Formula & Space group & Case & Functional & Ru–Ga nearest-neighbour bond length for charge 0 [Å] \\
\hline
zinc-blende gallium antimonide & F-43m, #216 & $\mathrm{Ru_{i}}$ center & r2SCAN+rVV10 & 2.59 \\